Calculated properties

| Compound | Symmetry | Case | Functional | Result | lab value |
|---|---|---|---|---|---|
| yttrium orthoniobate | P2_1, monoclinic | -1% (001) biaxial strain | TPSS | calculated E_gap 2.51 eV | unstrained YNbO4 (C2/c): optical gap = 4.4 eV (luminescence excitation spectrum) |
| In2NBr | R3m | at 2 GPa | GGA-PBEsol | a 3.552 Å; cell parameter along the c axis 24.30 Å; mass per unit volume 6.070 g/cm3; mean distance to the closest neighbouring atom 2.496 Å; distance from bromine to the closest atom in its first coordination shell 2.842 Å; largest Br–ligand distance in the first coordination shell 2.949 Å | - |